DFT results

| Crystal | System | Functional | Remark | net Ir atom uptake per ALD cycle at 100 °C [atoms/nm²] | net Ir atom uptake per ALD cycle at 200 °C [atoms/nm²] | net Ir atom uptake per ALD cycle at 300 °C [atoms/nm²] | net Ir atom uptake per ALD cycle at 400 °C [atoms/nm²] |
|---|---|---|---|---|---|---|---|
| thermal ALD of iridium from (1,3-butadiene)(cyclopentadienyl)iridium and HCHO on Ir(111) | doses: 10 Pa for 2 s then 100 Pa for 10 s, with 5 s purges | a mean-field microkinetic model on RPBE//rev-vdW-DF2 (worse than guessing on published processes) | this model missed its lab check; the model has no sink for the precursor's carbon, so any that stays limits growth; no growth of Ir; that may be false, as this functional puts deposition too far uphill | 0.00 | 0.00 | 0.00 | 0.00 |